DFT results

- Y4Nb2In3C3 (C2/c, no. 15): r²SCAN Nb–C nearest-neighbor distance 2.14 angstrom, Y–C nearest-neighbor distance 2.48 angstrom, closest In–In contact distance 2.94 angstrom
- Ti2Au6Al (P42/mnm): r²SCAN bare plasma frequency ωpl 3.13 eV, RMS Fermi velocity 3.46 ×10⁵ m/s, bulk resistivity × electron mean free path 18.7 ×10⁻¹⁶ Ω m², lowest plasma frequency ωp 2.86 eV, ħω_p (max) 3.26 eV, resistivity × MFP along the best axis 17.4 ×10⁻¹⁶ Ω m²
- Li4InF7 (F-43m, no. 216): r²SCAN volume per atom 12.7 Å³/atom
- NiVO(PO4)2 (Pnma, no. 62): r²SCAN+U valence-band separation Ev1 − Ev2 within the VBM spin channel 0.32 eV
- C10H12N4O5S2Zn (C2/c): r²SCAN+rVV10 3d-projected electron count per Zn site in the occupied bands 10, occupied Zn 3d band center relative to the valence band maximum -5.30 eV, 2p-projected electron count per C site in the occupied bands 2.4, occupied C 2p band center relative to the valence band maximum -5.83 eV, 2p-projected electron count per O site in the occupied bands 4.8, occupied O 2p band center relative to the valence band maximum -4.33 eV
- La2Au4Al3Sn (P-4m2, no. 115), 119Sn Mössbauer resonance: r²SCAN δ(Sn) relative to CaSnO3 or SnO2 1.68 mm/s, nuclear quadrupole splitting of Sn 0.72 mm/s, principal component of the electric field gradient at the tin site -8.64 ×10²¹ V/m², EFG asymmetry parameter η at the Sn site 0.00
- La5NiGe3 (P63/mcm): r²SCAN bare conduction-electron plasma energy Ep 1.84 eV, lowest bare plasma energy over all polarisations 1.54 eV, lowest plasmon energy ħω_pl 8.98 eV, αs (opaque sample) 48 %, visible transmittance T_vis at a film thickness of 10 nm 24 %, spectral extent of optical hyperbolicity 0.00 eV
- CuSc6S4 (Cmcm, no. 63): r²SCAN real part ε1 of the complex permittivity for 633 nm light -5.4, ε2 at 633 nm 10
- C13H12N2O (P-1, no. 2): r²SCAN+rVV10 calculated Eg (direct) 3.44 eV
- Ta4NbV (C2/m): r²SCAN ρλ along the worst axis 12.3 ×10⁻¹⁶ Ω m²
- CaRhIn (P-62m): r²SCAN volume-normalised absorption cross-section of a small spherical particle in water over 400–700 nm 20 μm²/μm³, volume-normalised absorption cross-section of a small spherical particle in water over 700–1350 nm 4.9 μm²/μm³
- Sr6In5Al (Cmmm, no. 65): r²SCAN elastic stiffness C11 66.9 GPa, elastic stiffness C12 1.6 GPa, elastic stiffness C13 24.4 GPa, elastic stiffness C22 67.3 GPa, elastic stiffness C23 24.4 GPa, elastic stiffness C33 45.0 GPa